Computed values

Y2WMnSi2C in Cm by r²SCAN => Y 4d contribution to N(E_F) in states per eV per Y atom 0.55, W 5d contribution to N(E_F) in states per eV per W atom 0.62, Mn 3d contribution to N(E_F) in states per eV per Mn atom 0.66, Si 3p contribution to N(E_F) in states per eV per Si atom 0.15, C 2p contribution to N(E_F) in states per eV per C atom 0.091
Ag2AuGa8 in C2/m by r²SCAN => DOS(E_F) 0.29 per eV per atom
β-AuSe in C2/m by r²SCAN => n(Au 5d) per atom summed over filled states 9.6, Au 5d-band center vs. E_F (occupied states) -3.83 eV, n(Se 4p) per atom summed over filled states 4.3, Se 4p-band center vs. E_F (occupied states) -4.03 eV
Sr2RhPd3Bi4 in P-4m2 by r2SCAN+rVV10 => L* value 70, a* coordinate in CIELAB color space 14, b* value 5, metric chroma C*_ab 15
Co3Ga in P6_3/mmc by r²SCAN => unscreened Drude plasma energy 5.90 eV, smallest eigenvalue of the unscreened plasma frequency tensor 5.42 eV, lowest volume plasmon energy E_p 14.85 eV, LSPR quality factor −ε′/ε″ (λ = 633 nm) 0.60, solar-weighted absorptance of an optically thick sample 31 %, VLT (10 nm film) 24 %
Ba3Cu2P4 in C2/m by r²SCAN => enthalpy of formation -0.86 eV atom⁻¹
C12OBr10 in P-1 by r2SCAN+rVV10 => n(C 2p) per atom summed over filled states 2.5, centroid of the occupied C 2p PDOS (E_VBM = 0) -5.42 eV, n(O 2p) per atom summed over filled states 4.2, centroid of the occupied O 2p PDOS (E_VBM = 0) -5.49 eV, n(Br 4p) per atom summed over filled states 4.9, centroid of the occupied Br 4p PDOS (E_VBM = 0) -2.60 eV
KTl2TiBr6 in P-1 by r2SCAN+U+rVV10 => main component V_zz of the EFG tensor at Ti 8.42 ×10²¹ V/m², quadrupole asymmetry parameter for titanium 0.18, absolute value of eQV_zz/h at the titanium nucleus 50.3 MHz, highest Ti NQR frequency 10.7 MHz
CoNi15Al4 in P4/mmm by r²SCAN => slope of ln(magnetic moment) vs. ln(volume) 0.82, bulk modulus 205 GPa
K2Cu2Cl5 in Ima2 by r2SCAN+U+rVV10 => net magnetic moment μ 0.07 μB per atom
K2TiPoS2 in Cmcm by r2SCAN+rVV10 => nearest-neighbour Ti–S distance 2.39 angstrom, nearest-neighbour Ti–Po distance 2.67 angstrom, nearest-neighbour K–S distance 3.22 angstrom
V(CN2)F in Cmcm by r2SCAN+rVV10 => main component V_zz of the EFG tensor at V -5.64 ×10²¹ V/m², quadrupole asymmetry parameter for vanadium 0.03, absolute value of eQV_zz/h at the vanadium nucleus 7.10 MHz, highest V NQR frequency 1.52 MHz, main component V_zz of the EFG tensor at C -3.97 ×10²¹ V/m², quadrupole asymmetry parameter for carbon 0.46
MgTaCo2 in P4/mmm by r²SCAN => slope of ln(magnetic moment) vs. ln(volume) 1.43, bulk modulus 111 GPa
Ba2AgAu2 in Immm by r²SCAN => enthalpy of formation -0.61 eV atom⁻¹
BaSrZn2Si2 in P-3m1 by r²SCAN => average interband ε₂ between 800 and 2500 nm 11
Ti4VS8 in C2/m by r²SCAN => nearest-neighbour Ti–S distance 2.39 angstrom, nearest-neighbour V–S distance 2.45 angstrom
Tl2CaFeCl6 in P21/c by r2SCAN+U+rVV10 => abs(m_spin) on Fe (SOC) 3.61 μ_B
La8NiCu2 in C2/m by r²SCAN => unscreened Drude plasma energy 2.43 eV, smallest eigenvalue of the unscreened plasma frequency tensor 1.86 eV, lowest volume plasmon energy E_p 10.68 eV, LSPR quality factor −ε′/ε″ (λ = 633 nm) 0.44, solar-weighted absorptance of an optically thick sample 34 %, VLT (10 nm film) 21 %
Rb2ZnCo3F12 in P-1 by r2SCAN+U => n(Rb 4p) per atom summed over filled states 6.0, centroid of the occupied Rb 4p PDOS (E_VBM = 0) -9.63 eV, n(Zn 3d) per atom summed over filled states 9.9, centroid of the occupied Zn 3d PDOS (E_VBM = 0) -4.13 eV, n(Co 3d) per atom summed over filled states 6.8, centroid of the occupied Co 3d PDOS (E_VBM = 0) -4.77 eV
K3Bi5Cu2S10 in Pnnm by r2SCAN+rVV10 => E_hull 4 meV/atom, crystal binding energy relative to isolated atoms 3.44 eV atom⁻¹, theoretical density 5.33 g/cm^3, energy of formation including the spin-orbit interaction -0.633 eV atom⁻¹
Tl2PuS3 in P2_1/m by r2SCAN+rVV10 => E_hull 25 meV/atom, crystal binding energy relative to isolated atoms 4.08 eV atom⁻¹, theoretical density 7.57 g/cm^3, energy of formation including the spin-orbit interaction -1.103 eV atom⁻¹
Ca2MgNpO6 in P2_1/c by r2SCAN+U => abs(m_spin) on Np (SOC) 0.96 μ_B, total spin magnetization with SOC 0.95 μB per formula unit
Ni3OF5 in P1 by r2SCAN+U shifted to the HSE06 gap => direct absorption onset at α = 1 μm⁻¹ 3.45 eV, theoretical absorption threshold measured from the band-gap energy 0.54 eV, direct absorption onset at α = 10 μm⁻¹ 3.59 eV, α_dir(589 nm) 0.00 per μm, ideal solar cell efficiency for a 0.5 μm thick absorber with direct absorption only 3.0 %
Ra3Mo2O6N2 in R-3m by r²SCAN => m* of holes parallel to the (001) plane 14 mₑ, hole mass parallel to the c-axis 3.1 mₑ